Formula & Symmetry & Case & Functional & Remark & Result \\
\hline
pair of neutral Co and Kr atoms in vacuum & - & lowest electronic state found, spin-unrestricted & scalar-relativistic r²SCAN & - & S² expectation value at an internuclear distance of 0.25 Å 0.75; S² expectation value at an internuclear distance of 0.3 Å 0.75; S² expectation value at an internuclear distance of 0.35 Å 0.75; S² expectation value at an internuclear distance of 0.4 Å 8.75; S² expectation value at an internuclear distance of 0.45 Å 8.75; S² expectation value at an internuclear distance of 0.5 Å 0.76 \\
(0001)-oriented α-Al$_{2}$O$_{3}$ with a hydroxylated surface (15.3 bridging OH sites/nm²) & - & band of the bend of OH bonded to two Al (the 3rd highest in wavenumber of 3 such; 2 modes per cell) at the reacting site before the step O-H* + MoF6 → O-MoF5* + HF, 1.4 nm² cell & DFT (PBEsol) & not checked against measurements; less sure, as it couples to atoms that were held & infrared band strength per cell for out-of-plane polarisation 10 km/mol \\
bare (110) face of RuAl & - & F atom (bonded to Mo, and to Al of the surface; F-Mo 2.09 Å, F-surface Al 1.85 Å; one of 2 alike) of intact adsorbed MoF6, coverage 1.00 per nm² & PBEsol ΔSCF on r²SCAN+rVV10 geometries & not checked against measurements; partly dissociated, with a bond stretched by over 18%; at best metastable, as a reacted form is lower & F 1s core-level shift (CLS) from F bound to Mo in gas-phase MoF$_{6}$ after conversion to the vacuum scale by adding the adsorbate-free surface's work function -3.47 eV \\
bare CoSi2(111), ending in a Si-Co-Si trilayer & - & surface Si atom (bonded to 3 Co and 2 Si, and to O of the adsorbate; level with the adsorbate-free surface's top heavy atom) beside reacted CF3COOH (split into OH (on Co and Si) and C2F3O (on Co and Si)), coverage 0.91 per nm² & r²SCAN ΔSCF on r²SCAN+rVV10 geometries & its lab check passed, but had no case like this; other products may be lower & Fermi-referenced Si 2p3/2 XPS binding energy calibrated to a single measured peak 99.79 eV; XPS chemical shift of Si 2p3/2 from the substrate component 0.40 eV; initial-state contribution to the Si 2p3/2 core-level shift relative to the substrate peak 0.32 eV; Si 2p3/2 final-state shift vs. the substrate line 0.08 eV \\
gas-phase reaction TiF → Ti + F & - & - & PBE0-D3(BJ) & - & Ti-F bond length to the leaving ligand in the reactant 1.798 angstrom; sum of Wiberg-Mayer bond orders to the leaving ligand 0.80; k$_{rel}$ (relaxed force constant) of the bond undergoing dissociation 357 N/m; sum of Bader atomic charges over the leaving ligand in the reactant -0.74 e; vertical electronic dissociation energy (unrelaxed fragments) 590 kJ/mol \\
L12 Al3Sc & Pm-3m & Sb on Sc's site & RPBE & not checked against measurements & elastic dipole P, with P$_{ij}$ = P δ$_{ij}$ (positive for expansion of the host) 6.0 eV \\
amorphous Ga-Zn oxide (Ga:Zn = 1:5) & - & Zn atom (bonded to 4 O; 3.63 Å from the defect) at an O vacancy holding two H (charge 0; as two H on metals; the missing O was bonded to 2 Ga and 1 Zn; nearest metals Ga at 1.7 Å, Zn at 1.9 Å, Ga at 2.9 Å, Zn at 3.4 Å and Zn at 3.6 Å) & HSE06 on r²SCAN geometries & such values missed their lab check; a learned potential made the glass; includes a lasting rearrangement of the glass & electric quadrupole interaction constant C_Q(⁶⁷Zn) 35.8 MHz \\
gas-phase dissociative electron attachment e⁻ + ZrCl2(OMe)2 → ZrCl(OMe)2⁻ + Cl & - & - & r²SCAN-D4//ωB97X-D3(BJ) & not checked against measurements & thermochemical onset at 0 K 4.68 eV \\
interstitial hydrogen in amorphous Ga$_{2}$O$_{3}$ & - & - & HSE06 hybrid DFT & a learned potential made the glass; not checked against measurements; the RPA puts such levels lower in energy & standard deviation among samples of the +1/-1 charge-state transition level, taking the energetically most favourable site for each charge and only hydridic H at charge -1 0.18 eV; σ[ε(+1/-1)] over samples, each charge at its lowest-energy site 0.15 eV \\
gaseous SnH2Ph & - & name: dihydrido(phenyl)tin & ωB97X-D3(BJ) & - & distance between the central Sn atom and a coordinating H atom 1.718 angstrom; distance between the central Sn atom and a coordinating C atom 2.124 angstrom; bond angle ∠(C–Sn–H) 109 °; ∠H–Sn–H 110 ° \\
O$_{3}$ on a (2×1)-O overlayer at threefold hollows on W(110), θ_O = 1/2 ML & - & coverage 0.88 per nm², reacted: split into 3 × O (on W), 2 O-O bonds opened & r²SCAN+rVV10 & - & shortest O(adsorbate)-W(surface) bond length 1.99 angstrom \\
non-crystalline InGaZnO$_{4}$ formed by cooling at 3 kelvin per picosecond & - & In atom (neighbours O at 2.04, 2.11, 2.18, 2.21 and 2.23 Å; nearest metal Zn at 3.03 Å; 4.99 Å from the defect) at an O vacancy (charge +1; the missing O was bonded to 3 In; nearest metals In at 2.1 Å, In at 2.2 Å, In at 2.3 Å, Zn at 2.9 Å and Ga at 3.4 Å) & LAK on r²SCAN geometries & a learned potential made the glass; this form is never the stable one in HSE06 & local s spin magnetization inside the PAW sphere 0.008 electrons; spin-up minus spin-down p occupancy of the atom's PAW sphere 0.005 electrons; on-site d spin population (PAW sphere) 0.001 electrons \\